formula	system	theory	remark	stretching force constant between Mn and Ge (the nearest Ge) [eV/Å²]	stretching force constant between Mn and Ge (the 2nd to 4th nearest Ge) [eV/Å²]
zinc-blende GeSi	Si-site Mn (MnSi), ordered structure, neutral charge state, 3 unpaired electrons	r²SCAN	rough, as its electronic state depends on the k-points; sensitive to a small gap between the defect's levels	7.4	5.6